DFT results

At the rVV10 level, Zr2TiS2Se4 (space group P-3m1, trigonal) shows a formation energy of -1.3 eV atom⁻¹.
According to r2SCAN meta-GGA, Rb3LaBr6 (space group C2/m, monoclinic) has a theoretical density of 3.368 g/cm^3, a ⟨dNN⟩ of 3.088 Å, a unit cell dimension a of 14.28 Å, a lattice constant b of 8.420 Å, a lattice parameter c of 8.554 Å and a conventional unit-cell parameter β of 123.0 degrees.
According to GGA-PBEsol, FeAl (iron monoaluminide) (space group Imma, orthorhombic) (ε_biax = +3% in the (001) plane, all other strains zero) (remark: without LO-TO splitting) has a highest optical phonon frequency at Γ of 361 1/cm.
At the vdW-DF-cx level, SrMgHgN2 (space group I4mm) shows a volume per atom of 17 Å^3/atom.
At the HSE06 hybrid DFT level, ordered Ca2Al1.5Ga0.5O5 (space group C2/m, monoclinic) shows a theoretical density of 3.721 g/cm^3, a ⟨dNN⟩ of 1.911 Å, a unit cell dimension a of 7.539 Å, a lattice constant b of 7.785 Å, a lattice parameter c of 8.082 Å and a conventional unit-cell parameter β of 117.6 degrees.
At the GW (G0W0 from HSE06) level, YCd2SbO6 (space group R3) (on the lattice of YCd2BiO6) shows a calculated energy gap of 3.8 eV.
According to r2SCAN meta-GGA, Cd2MgSeTe2 (space group C2) has an average nearest-neighbor distance at the 2-coordinate Mg site of 2.838 Å.
As measured, unstrained AgInTe2 (I-42d) has a band gap of 1.0 eV (bulk). At the evGW0@r²SCAN level, AgInTe2 (silver indium telluride) (space group I-42d, tetragonal) (-0.8% biaxial strain parallel to (100)) shows a calculated energy gap of 0.9 eV.